We ran DD-PBE0 on Si self-diffusion along the Σ19 (331)[1-10] symmetric tilt grain boundary in diamond-cubic Si (in the 0 charge state) (remark: not checked against measurements; not relaxed in its magnetic state) and found that its vacancy migration barrier along [1-10] (Si vacancy) is 1.05 eV.